When CoNbVO6 in P1 is calculated with SevenNet-l3i5 (machine-learned potential), the volume is 12.2 Å³ per atom. When TiSi4TaC6 in P3m1 is calculated with DFT-PBEsol, the shear modulus (Hill average) is 99.82 GPa, the Young's modulus (Hill average) is 257.6 GPa, the elastic constant C11 is 398.0 GPa, the elastic constant C12 is 116.3 GPa, the elastic constant C13 is 100.8 GPa and the elastic constant C33 is 410.8 GPa. We ran DFT-PBEsol on Na2ScSbS4 in P2/m and found that its calculated smallest direct gap is 1.469 eV. When RuCuZnSn in F-43m is calculated with optB88-vdW, the volume is 15.4 Å³ per atom. When Ga2SeTe2 in Cc is calculated with r2SCAN+D3(BJ)-ATM, the mean electron mass is 0.31 electron masses. When Ta2NbRu in P4/mmm (ε_biax = -2.25% in the (100) plane) is calculated with SCAN, the density of states within about 0.2 eV of the Fermi level is 0.485 states/eV per atom, the mean Fermi velocity is 5.870 10⁵ m/s, the energy relative to the unstrained cell is 18.38 meV/atom and the mean in-plane stress, positive in tension is -8.213 GPa. When Li2ZnSc2Se4S in Cm is calculated with DFT-r2SCAN, the density is 3.450 g/cm³, the mean distance to the nearest neighbour is 2.463 Å, the lattice constant a is 21.40 Å, the lattice constant b is 4.123 Å, the lattice constant c is 5.864 Å and the β of the conventional cell is 105.8 °. We ran DFT-PBEsol on TaNi5 in Cmmm and found that its elastic Debye temperature is 439.3 K. We ran DFT-r2SCAN on Rb2SnTeO6 in R3 (on the lattice of K2SnTeO6) and found that its calculated smallest direct gap is 3.612 eV. When YSc2InN4 in I4/mmm is calculated with TASK, the mean electron mass is 0.39 electron masses. We ran DFT-HSE06 on KHI2 in R-3m and found that its lowest optical phonon at the zone centre (negative if imaginary) is 37.75 cm⁻¹. When GaAsSe4 in P-42c is calculated with EV93, the calculated band gap is 1.54 eV. When Sc2SbAsO6 in R3m (+1.6% biaxial (10-10) strain at constant perpendicular cell length) is calculated with DFT-HSE06, the calculated band gap is 5.15 eV. We ran DFT-PBEsol on YScCu in I4mm and found that its bulk modulus is 65 GPa. We ran DFT-r2SCAN on ordered Cs0.5Na2.5Bi in P3m1 and found that its energy of formation is -0.48 eV per atom. When MnFe2In3 in P4/mmm is calculated with DFT-r2SCAN, the net moment is 1.50 μB per atom.